Computed values

* NH2NH adsorbed on Ru(10-15) precovered with 1.2 dmpd per nm², 1.69 nm² cell, dmpd: 2,4-dimethylpentadienyl: RPBE//rev-vdW-DF2 (remark: the same calculation in rev-vdW-DF2 missed its lab check on clean surfaces) ΔE_f [NH3(g)/H2(g) reference] 1.24 eV